Q: What does r²SCAN+rVV10 give for the reaction Ru(EtCp)2 → C14H17Ru* + H* (by C-H scission; Ru(EtCp)2 = bis(ethylcyclopentadienyl)ruthenium) at a full inhibitor layer of CF3COOH (bound by CF3COOH → C2O2F3* + ½ H2; 6.3 per nm²) on Ru (0001), bare (1.57 nm² cell) (remark: not checked against measurements; from a constrained structure, not a true saddle; the inhibitors move aside, over an unknown barrier)?
A: The TS energy relative to separated reactants is 3.46 eV, the activation barrier from the adsorbed state is 4.31 eV and the increase in TS energy caused by the inhibitor, relative to the uninhibited surface, each at its best site is 5.75 eV.

Task: estimate the optB88-vdW//r²SCAN+rVV10 result for the reaction [C2H3O2]* + Hf(MeCp)2Me2 → Me* + [C2H3O2]Hf(MeCp)2Me (Hf(MeCp)2Me2 = dimethylbis(methylcyclopentadienyl)hafnium) at a full inhibitor layer of acetic acid (bound by AcOH + OH* → C2H3O2* + H2O; 3.4 per nm²), less one molecule per cell, on OH-terminated amorphous SiO2 (4.1 OH nm⁻²) (1.45 nm² cell) (remark: not checked against measurements; from a constrained structure, not a true saddle; one patch of a glass that a learned potential made; the slab has a lower form).
Answer: TS energy relative to separated reactants 0.20 eV and activation barrier from the adsorbed state 1.22 eV

Q: What does optB88-vdW//r²SCAN+rVV10 give for the reaction O-[C3H9Si]* + MoOF4 → O-MoOF3* + [C3H9Si]F at a full inhibitor layer of (dimethylamino)trimethylsilane (bound by SiMe3(NMe2) + H* → SiC3H9* + C2H7N; 2.7 per nm²) on OH-terminated amorphous Al2O3 (7.2 OH nm⁻²) (1.11 nm² cell) (remark: not checked against measurements; an unconfirmed saddle; one patch of a glass that a learned potential made; the slab has a lower form)?
A: The TS energy relative to separated reactants is 0.21 eV and the activation barrier from the adsorbed state is 0.94 eV.

Q: What does r²SCAN+rVV10 give for the reaction Hf(NMe2)4 → C8H23HfN4* + H* (by C-H scission; Hf(NMe2)4 = tetrakis(dimethylamido)hafnium) at a full inhibitor layer of trimethoxy(propyl)silane (bound by Si(nPr)(OMe)3 → SiC5H13O2* + CH2O* + ½ H2; 2.0 per nm²), less one molecule per cell, on W (110), bare (1.48 nm² cell) (remark: not checked against measurements; the reference layer relaxed to a lower form)?
A: The TS energy relative to separated reactants is -1.58 eV, the activation barrier from the adsorbed state is 0.39 eV, the increase in TS energy caused by the inhibitor, relative to the uninhibited surface, each at its best site is 2.04 eV and the ΔE, separated reactants → adsorbed products is -3.08 eV.

Q: What does rev-vdW-DF2//r²SCAN+rVV10 give for the reaction Ru(tmm)(CO)3 → Ru(tmm)(CO)2* + CO* (Ru(tmm)(CO)3 = tricarbonyl(trimethylenemethane)ruthenium) at a full inhibitor layer of pivalic acid (bound by tBuCOOH → C5H9O2* + ½ H2; 3.9 per nm²) on bare TiN(100) slab (1.78 nm² cell) (remark: not checked against measurements; from a constrained structure, not a true saddle; the reference layer relaxed to a lower form)?
A: The TS energy relative to separated reactants is 5.87 eV and the increase in TS energy caused by the inhibitor, relative to the uninhibited surface, each at its best site is 6.17 eV.

Task: estimate the r²SCAN+rVV10 result for the reaction [C4H7O2]* + Ru(EtCp)2 → EtCp* + [C4H7O2]Ru(EtCp) (Ru(EtCp)2 = bis(ethylcyclopentadienyl)ruthenium) at a full inhibitor layer of butanoic acid (bound by nPrCOOH + NH2* → C4H7O2* + NH3; 4.3 per nm²) on amorphous Si3N4, surface groups: 4.3 NH2/nm² + 4.3 NH/nm² (1.16 nm² cell) (remark: not checked against measurements; from a constrained structure, not a true saddle; its edge-sharing tetrahedra may be unusually reactive; one patch of a glass that a learned potential made; the slab has a lower form).
Answer: TS energy relative to separated reactants 7.53 eV and activation barrier from the adsorbed state 8.37 eV

Q: What does optB88-vdW//r²SCAN+rVV10 give for the reaction MoO2(acac)2 → C10H13MoO6* + H* (by C-H scission; MoO2(acac)2 = bis(acetylacetonato)dioxomolybdenum) at a full inhibitor layer of butanethiol (bound by BuSH → C4H9S* + ½ H2; 5.9 per nm²), less one molecule per cell, on bare Mo(110) (1.54 nm² cell) (remark: not checked against measurements; an unconfirmed saddle)?
A: The TS energy relative to separated reactants is 0.63 eV, the activation barrier from the adsorbed state is 1.62 eV and the increase in TS energy caused by the inhibitor, relative to the uninhibited surface, each at its best site is 6.36 eV.

Q: What does r²SCAN+rVV10 give for the reaction O-H* + Ru(EtCp)2 → O-Ru(EtCp)* + EtCpH (Ru(EtCp)2 = bis(ethylcyclopentadienyl)ruthenium) at a full inhibitor layer of bis(dimethylamino)dimethylsilane (bound by SiMe2(NMe2)2 + H* → SiC4H12N* + C2H7N; 1.7 per nm²) on OH-terminated amorphous HfO2 (6.7 OH nm⁻²) (1.19 nm² cell) (remark: not checked against measurements; a surface atom is drawn up, over an unknown barrier; an unconfirmed saddle; one patch of a glass that a learned potential made)?
A: The TS energy relative to separated reactants is 3.07 eV, the activation barrier from the adsorbed state is 3.86 eV and the increase in TS energy caused by the inhibitor, relative to the uninhibited surface, each at its best site is 2.39 eV.

Q: What does r²SCAN+rVV10 give for the reaction Ru(tmm)(CO)3 → C7H5O3Ru* + H* (by C-H scission; Ru(tmm)(CO)3 = tricarbonyl(trimethylenemethane)ruthenium) at a full inhibitor layer of 3-hexyne (bound by hexyne → C6H9* + ½ H2; 3.4 per nm²), less one molecule per cell, on Co (0001), bare (1.47 nm² cell) (remark: not checked against measurements; an unconfirmed saddle; the reference layer relaxed to a lower form)?
A: The TS energy relative to separated reactants is 0.23 eV, the activation barrier from the adsorbed state is 1.05 eV and the increase in TS energy caused by the inhibitor, relative to the uninhibited surface, each at its best site is 2.62 eV.

Q: What does ωB97M-V//r²SCAN+rVV10 give for the reaction C2H3O2* + H2O → AcOH + OH* at a full inhibitor layer of acetic acid (bound by AcOH + OH* → C2H3O2* + H2O; 3.9 per nm²) on OH-terminated amorphous Ta2O5 (4.7 OH nm⁻²) (1.27 nm² cell) (remark: r2SCAN+rVV10 missed its lab check on layers' densities and losses; one patch of a glass that a learned potential made; the reference surface relaxed to a lower form; the slab has a lower form)?
A: The TS energy relative to separated reactants is -0.73 eV, the ΔE, separated reactants → adsorbed products is -0.76 eV, the overall reaction energy, separated reactants to separated products is 0.63 eV and the ΔE_des (gaseous product) is 1.39 eV.

Q: What does r²SCAN+rVV10 give for the reaction Hf(NEtMe)4 → Hf(NEtMe)3* + NEtMe* (Hf(NEtMe)4 = tetrakis(ethylmethylamido)hafnium) at a full inhibitor layer of acetylacetone (enol) (bound by Hacac → C5H7O2* + ½ H2; 2.7 per nm²) on bare Cu(111) (1.48 nm² cell) (remark: not checked against measurements; the inhibitors move aside, over an unknown barrier; the top may be a constrained point on the way into the layer)?
A: The TS energy relative to separated reactants is -0.14 eV and the increase in TS energy caused by the inhibitor, relative to the uninhibited surface, each at its best site is 1.38 eV.